Simulation summary

CaFe2Ga (space group Pmma, orthorhombic) by r2SCAN -> zz component of the Ca electric-field-gradient tensor in its principal axis system -1.09 ×10²¹ V/m², ηQ(Ca) 0.92, Ca NQCC (absolute value) 1.08 MHz, highest Ca NQR frequency 0.210 MHz, zz component of the Ga electric-field-gradient tensor in its principal axis system 5.11 ×10²¹ V/m², ηQ(Ga) 0.22
Rb2Co[B6O7(OH)6]2·4H2O (space group P-1, triclinic) by r2SCAN+U -> zz component of the Rb electric-field-gradient tensor in its principal axis system 2.21 ×10²¹ V/m², ηQ(Rb) 0.86, Rb NQCC (absolute value) 7.13 MHz, highest Rb NQR frequency 3.98 MHz, zz component of the Co electric-field-gradient tensor in its principal axis system -10.5 ×10²¹ V/m², ηQ(Co) 0.81
Ba3BiAs (space group P21/c, monoclinic) by r2SCAN+rVV10 -> zz component of the Bi electric-field-gradient tensor in its principal axis system -8.43 ×10²¹ V/m², ηQ(Bi) 0.64, Bi NQCC (absolute value) 86.0 MHz, highest Bi NQR frequency 13.9 MHz, zz component of the As electric-field-gradient tensor in its principal axis system 5.03 ×10²¹ V/m², ηQ(As) 0.67
europium(III) phosphate (space group P21/c, monoclinic) by r2SCAN -> zz component of the P electric-field-gradient tensor in its principal axis system -0.92 ×10²¹ V/m², ηQ(P) 0.47
Cs2CoTiS4 (space group Fddd, orthorhombic) by r2SCAN+rVV10 -> zz component of the Cs electric-field-gradient tensor in its principal axis system 3.63 ×10²¹ V/m², ηQ(Cs) 0.83, Cs NQCC (absolute value) 0.301 MHz, highest Cs NQR frequency 0.060 MHz, zz component of the Co electric-field-gradient tensor in its principal axis system -6.44 ×10²¹ V/m², ηQ(Co) 0.17
LaCuAu2 (space group C2/c, monoclinic) by r2SCAN -> zz component of the La electric-field-gradient tensor in its principal axis system 9.08 ×10²¹ V/m², ηQ(La) 0.62, La NQCC (absolute value) 45.2 MHz, highest La NQR frequency 9.30 MHz, zz component of the Cu electric-field-gradient tensor in its principal axis system 7.38 ×10²¹ V/m², ηQ(Cu) 0.23
LaCrTaO6 (space group P-31c) by r2SCAN+U -> zz component of the La electric-field-gradient tensor in its principal axis system -9.44 ×10²¹ V/m², ηQ(La) 0.00, La NQCC (absolute value) 47.0 MHz, highest La NQR frequency 10.1 MHz, zz component of the Cr electric-field-gradient tensor in its principal axis system 9.96 ×10²¹ V/m², ηQ(Cr) 0.00
La2ScHfP4 (space group P2/m, monoclinic) by r2SCAN -> zz component of the Sc electric-field-gradient tensor in its principal axis system 0.44 ×10²¹ V/m², ηQ(Sc) 0.58, Sc NQCC (absolute value) 2.32 MHz, highest Sc NQR frequency 0.480 MHz, zz component of the Hf electric-field-gradient tensor in its principal axis system 2.75 ×10²¹ V/m², ηQ(Hf) 0.89
MgCo4P12O36 (space group P1, triclinic) by r2SCAN+U -> zz component of the Mg electric-field-gradient tensor in its principal axis system -0.82 ×10²¹ V/m², ηQ(Mg) 0.87, Mg NQCC (absolute value) 3.97 MHz, highest Mg NQR frequency 1.07 MHz
CaLaRu6B4 (space group Pmmm, orthorhombic) by r2SCAN -> zz component of the Ca electric-field-gradient tensor in its principal axis system 4.67 ×10²¹ V/m², ηQ(Ca) 0.08, Ca NQCC (absolute value) 4.61 MHz, highest Ca NQR frequency 0.987 MHz, zz component of the La electric-field-gradient tensor in its principal axis system 38.2 ×10²¹ V/m², ηQ(La) 0.03
TlCoMnSe3 (space group P21/m, monoclinic) by r2SCAN -> zz component of the Mn electric-field-gradient tensor in its principal axis system 1.63 ×10²¹ V/m², ηQ(Mn) 0.57, Mn NQCC (absolute value) 13.0 MHz, highest Mn NQR frequency 3.70 MHz
Ti10NiSnSb4 (space group I422) by r2SCAN -> zz component of the Ni electric-field-gradient tensor in its principal axis system 3.16 ×10²¹ V/m², ηQ(Ni) 0.00, Ni NQCC (absolute value) 12.4 MHz, highest Ni NQR frequency 6.20 MHz, zz component of the Sn electric-field-gradient tensor in its principal axis system 3.10 ×10²¹ V/m², ηQ(Sn) 0.00